[PET-OMat-S (machine-learned potential)] Zn3N2 (space group Ia-3): E_f = 0.1 eV atom⁻¹ [experimental value: formation enthalpy = -22.2 kJ/mol (cubic D5_3 type, 298 K)]
[DFT (LDA)] NiZr3 (space group Cmcm) (remark: doubtful: it includes the strain energy of another functional's geometry): E_f = -0.2 eV atom⁻¹